Calculated properties

Within RPBE ΔSCF on r2SCAN+rVV10 geometries, an O atom (bonded to 2 O) of intact adsorbed O3 on bare Pnma-NiSi(010) (shortest cell edge along b) (surface concentration Γ = 0.89 nm⁻²) (remark: not checked against measurements; the thin slab distorts; the surface is metastable, as it has a lower form; at best metastable, as a reacted form is lower) is found to have a core-level O 1s binding-energy shift (relative to O bonded to 2 O in gaseous O3, after adding the adsorbate-free surface's work function) of -9.90 eV.
Within r2SCAN ΔSCF on r2SCAN+rVV10 geometries, an O atom (in C2H3O2; bonded to C, and to Si of the surface) of reacted acetic acid (split into C2H3O2 (on Si) and H (on O)) on dried amorphous SiO2, with strained, exposed Si and 1.4 free OH per nm² (coverage 0.69 per nm²) (remark: not checked against measurements; one small patch, and a learned potential made the glass; the surface is metastable, as it has a lower form; other products may be lower) is found to have a core-level O 1s binding-energy shift (relative to O bonded to C in gaseous AcOH) of 0.98 eV, an initial-state part of the O 1s shift (relative to O bonded to C in gaseous AcOH) of 2.01 eV and a final-state (screening) part of the O 1s shift (relative to O bonded to C in gaseous AcOH) of -1.03 eV.
Within r2SCAN ΔSCF on r2SCAN+rVV10 geometries, an O atom (in CO; bonded to C) of reacted CoCp(CO)2 (split into C6H5CoO (on Ru) and CO (on Ru)) on clean Ru(0001) surface (surface concentration Γ = 0.99 nm⁻²) (remark: not checked against measurements; other products may be lower) is found to have a core-level O 1s binding-energy shift (relative to O bonded to C in gaseous CoCp(CO)2, after adding the adsorbate-free surface's work function) of -2.16 eV, an initial-state part of the O 1s shift (relative to O bonded to C in gaseous CoCp(CO)2, after adding the adsorbate-free surface's work function) of 0.39 eV and a final-state (screening) part of the O 1s shift (relative to O bonded to C in gaseous CoCp(CO)2, after adding the adsorbate-free surface's work function) of -2.55 eV.
Within HSE06 ΔSCF on r2SCAN geometries, an O atom (neighbours Ga at 1.90 Å (which has 3 O), Ga at 1.90 Å (5 O), Ga at 1.91 Å (4 O); H at 2.21 Å; 1.67 Å from the defect) at an O vacancy holding one H (charge -1; as H on metal; the missing O was bonded to 3 Ga; nearest metals Ga at 1.8 Å, Ga at 1.9 Å, Ga at 2.3 Å, Zn at 3.1 Å and Zn at 3.2 Å) in amorphous Ga-Zn oxide (Ga:Zn = 1:1) (remark: not checked against measurements; a learned potential made the glass; metals trap two of the electrons, and in HSE06 such forms are almost never as stable as charge +1; without the cell's charged background, about 0.2 eV higher per unit of positive charge) is found to have a core-level O 1s binding-energy shift (relative to its element's mean in the defect-free film) of -0.14 eV.
Within HSE06 ΔSCF on r2SCAN geometries, an O atom (neighbours Ga at 1.83 Å (which has 4 O), Ga at 1.87 Å (4 O), Zn at 1.97 Å (4 O); 2.55 Å from the defect) at an O vacancy holding one H (charge +1; as H on metal; the missing O was bonded to 3 Ga and 1 Zn; nearest metals Ga at 1.8 Å, Ga at 2.2 Å, Ga at 2.3 Å, Zn at 2.3 Å and Ga at 2.9 Å) in a-InGaZnO (In:Ga:Zn = 1:3:2) (remark: not checked against measurements; a learned potential made the glass; without the cell's charged background, about 0.2 eV higher per unit of positive charge) is found to have a core-level O 1s binding-energy shift (relative to its element's mean in the defect-free film) of 0.43 eV.
Within HSE06 ΔSCF on r2SCAN geometries, a zinc dopant on a titanium site in anatase (titanium(IV) oxide) (charge -2, atom: O with 2 Ti at 1.86 Å and 1 Zn at 2.17 Å, 2.2 Å from the defect) (remark: such values missed their lab check) is found to have a core-level O 1s binding-energy shift (relative to the perfect crystal) of -0.60 eV.
Within HSE06 ΔSCF, an O atom (bonded to 1 Ga at 1.89 Å, 1 Zn at 1.93 Å and 1 W at 1.97 Å; bonded to the added W; 1.9 Å into the amorphous InGa3Zn2O8 from the interface) at W on Ga's site with added H (charge +3; spin moment 1 μB; 2.7 Å into the amorphous InGa3Zn2O8 from the interface) in a stack of a-Al2O3 on a-InGa3Zn2O8 (remark: atoms' shifts narrowly missed their lab check; one small model of the interface; the mean of any spin-split line; includes a wider rearrangement of the stack; a lower structure may be missing) is found to have a core-level O 1s binding-energy shift (relative to the mean line inside the amorphous InGa3Zn2O8 without the defect) of 1.45 eV.
An O atom (bonded to 2 Si at 1.62 to 1.63 Å with an angle of 125°; 5.4 Å into the amorphous Si4O5N2 from the interface) in a stack of Si4O5N2 on (001)-oriented Si was studied in r2SCAN ΔSCF on HSE06 geometries (remark: atoms' shifts narrowly missed their lab check; one small model of the interface), where its core-level O 1s binding-energy shift (relative to the mean line inside the amorphous Si4O5N2) equals -0.09 eV.
W on Zr's site in monoclinic ZrO2 (P21/c) (charge +2, atom: O with 1 W at 1.87 Å and 2 Zr at 2.23 to 2.29 Å, 1.9 Å from the defect) was studied in PBEsol ΔSCF on r2SCAN geometries (remark: such values missed their lab check), where its core-level O 1s binding-energy shift (relative to the same site in the perfect crystal) equals 1.23 eV and its core-level O 1s binding-energy shift (relative to the mean over O's sites in the perfect crystal) equals 1.01 eV.
An O atom (of a hydroxyl; neighbours Zn at 1.93 Å (which has 4 O), Zn at 2.02 Å (5 O), Zn at 2.38 Å (5 O); H at 0.971 Å; 0.97 Å from the defect) at interstitial H (charge -1; as a hydroxyl; nearest metals Zn at 2.4 Å, Zn at 2.4 Å, Ga at 2.5 Å, Zn at 2.6 Å and Ga at 2.8 Å) in a-InGaZnO (In:Ga:Zn = 4:2:3) was studied in r2SCAN ΔSCF (remark: a learned potential made the glass; it may ionize in a larger cell; metals trap two of the electrons, and in HSE06 such forms are almost never as stable as charge +1; without the cell's charged background, about 0.2 eV higher per unit of positive charge), where its core-level O 1s binding-energy shift (relative to its element's mean in the defect-free film) equals 1.04 eV.
Within RPBE ΔSCF on r2SCAN+rVV10 geometries, an O atom (bonded to S) of intact adsorbed SO2 on clean Rh(111) surface (surface concentration Γ = 1.01 nm⁻²) (remark: not checked against measurements) is found to have a core-level O 1s binding-energy shift (relative to O bonded to S in gaseous SO2, after adding the adsorbate-free surface's work function) of -4.77 eV.
Within PBEsol ΔSCF on r2SCAN geometries, an antimony dopant on a zinc site in wurtzite zinc monoxide (charge +3, atom: O with 1 Sb at 1.93 Å and 3 Zn at 2.08 to 2.16 Å, 1.9 Å from the defect) (remark: such values missed their lab check) is found to have a core-level O 1s binding-energy shift (relative to the perfect crystal) of 2.12 eV.
Within PBEsol ΔSCF on HSE06 geometries, an O atom (bonded to 1 H at 0.97 Å, 1 Si at 1.74 Å and 1 Al at 1.82 Å; bonded to the added H; 1.2 Å into the amorphous SiO2 from the interface) at interstitial H (charge +1; 1.9 Å into the amorphous SiO2 from the interface) in a stack of a-Al2O3 on a-SiO2 (remark: atoms' shifts narrowly missed their lab check; one small model of the interface) is found to have a core-level O 1s binding-energy shift (relative to the same atom without the defect) of 3.88 eV, an initial-state part of the O 1s shift (relative to the same atom without the defect) of 3.50 eV and a final-state (screening) part of the O 1s shift (relative to the same atom without the defect) of 0.38 eV.
Within HSE06 ΔSCF on r2SCAN geometries, the O atom (of those within 4 Å) whose 1s level changes most at an O vacancy (charge 0) in InGaZnO4 in a low-density amorphous state at 4.75 g/cm³ (remark: not checked against measurements; a learned potential made the glass; some sites aren't minima in HSE06; some sites include a lasting rearrangement of the glass) is found to have a core-level O 1s binding-energy shift (relative to its element's mean in the defect-free film, mean over 30 sites) of -0.20 eV, a core-level O 1s binding-energy shift (relative to its element's mean in the defect-free film, lowest of 30 sites) of -1.06 eV, a core-level O 1s binding-energy shift (relative to its element's mean in the defect-free film, highest of 30 sites) of 0.67 eV, a scatter (1σ) of the core-level O 1s binding-energy shift (over 30 sites) of 0.49 eV, a core-level O 1s binding-energy shift (relative to its element's mean in the defect-free film, mean over the 5 sites where it's bonded to 2 In and 1 Ga) of -0.32 eV and a core-level O 1s binding-energy shift (relative to its element's mean in the defect-free film, mean over the 5 sites where it's bonded to 2 In and 1 Zn) of -0.52 eV.
Within RPBE ΔSCF on r2SCAN+rVV10 geometries, an O atom (in CO; bonded to C) of the adsorbed product of the step Ru(dmbd)(CO)3 → Ru(dmbd)(CO)2* + CO* (dmbd = 2,3-dimethylbutadiene) on clean TiN(100) surface (surface concentration Γ = 0.86 nm⁻²) (remark: not checked against measurements; the product may have lower forms) is found to have a core-level O 1s binding-energy shift (relative to O bonded to C in gaseous Ru(dmbd)(CO)3, after adding the adsorbate-free surface's work function) of -3.47 eV.
An O atom (in C6H15O3Si; bonded to C and Si, and to Hf of the surface; one of 2 alike) of the adsorbed product of the step O-H* + Si(OEt)4 → O-Si(OEt)3* + EtOH on hydroxylated (-111) surface of monoclinic HfO2 with 2.3 terminal and 2.3 bridging OH groups per nm² (surface concentration Γ = 0.76 nm⁻²) was studied in HSE06 ΔSCF on r2SCAN+rVV10 geometries (remark: not checked against measurements; the product may have lower forms), where its core-level O 1s binding-energy shift (relative to O bonded to C and Si in gaseous Si(OEt)4) equals -0.34 eV.